First-principles data

[DFT-PBEsol] SiC (P3m1, No. 156): length of lattice vector a = 3.080 angstrom, cell parameter along the c axis = 12.60 angstrom
[DFT-PBEsol] alpha-Fe(111) slab, 4.1 Å slab: net magnetic moment μ = 2.70 μB per atom
[DFT (r2SCAN)] B19 WIr: density of electronic states g(E) within roughly 0.2 eV on either side of the Fermi level = 0.596 states/eV per atom, mean Fermi speed = 5.634 10⁵ m/s
[revTPSS] Si4CGe3 (R3m, No. 160), point defect In_Si (next to 4 Ge), In doping level: 25%: density of electronic states g(E) within roughly 0.4 eV on either side of the Fermi level = 0.185 states/eV per atom